Computed values

[PBE+U] Ca₄V₂O₉ [P6₃/m]: max. atomic spin moment m_s = 0.000 μ_B
[optB86b-vdW] GeSiSb2Cl2 [Pmm2], on the lattice of GeSiBi2Cl2: density of states within about 0.2 eV of the Fermi energy = 0.361 states/eV per atom
[SCAN] silver indium selenide [I4/mcm] (remark: doubtful: the gap is so narrow that the bands may be crossed or inverted): computed direct gap E_g,dir = 0.202 eV [expt.: AgInSe2 (chalcopyrite, I-42d): band gap = 1.24 eV (300 K)]
[PET-MAD-S 1.6 (machine-learned potential)] Mo₂Co₂NiSi₄ [P3m1], +1.5% biaxial strain in the (0001) plane: average volume per atom = 14 Å^3/atom
[DFT (PBEsol)] Nb₄N₅ [I4/m]: density of states within about 0.2 eV of the Fermi energy = 0.206 states/eV per atom
[CHGNet 0.3.0 (machine-learned potential)] CaF2-type cobalt disilicide: polycrystalline longitudinal elastic wave velocity v_l = 6.300 km/s, polycrystalline shear wave velocity = 2.274 km/s, Debye temperature from elastic constants = 328.3 K [expt.: Debye temperature = 520 K (calorimetric, low-temperature specific heat)]
[HSE06 hybrid DFT] LaScSi₂O₇ [C2]: computed direct gap E_g,dir = 6.713 eV
[DFT-LDA] ordered W₀.₂₅Mo₀.₇₅O₃, isolated sheet, -2% biaxial strain in its plane (remark: doubtful): CBM depth below vacuum = 7.6 eV
[PBEsol+U] ordered CuIn₀.₅Ga₀.₅O₂ [P3̄m1] (remark: without LO-TO splitting): highest optical phonon frequency at Γ = 715 cm⁻¹
[MACE-MPA-0 (machine-learned potential)] MnCoPdNi [Pmmm], +1% biaxial strain in the (001) plane: average volume per atom = 13 Å^3/atom
[SevenNet-l3i5 (machine-learned potential)] PtAg₃ [Pm3̄m], +1.5% biaxial strain in the (001) plane: ΔE vs. the undeformed cell = 2.585 meV/atom, average in-plane stress (tensile positive) = 1.508 GPa
[DFT (PBE)] CsZrCl₃ [P6₃/mmc]: enthalpy of formation = -1.7 eV per atom